Computed values

Q: What does the spin-polarised Bethe-Salpeter equation (on G0W0's levels from HSE06) give for TcH₈As₄O₁₆ in P1̄?
A: The energy of the lowest d-d exciton by the Bethe-Salpeter equation is 2.98 eV.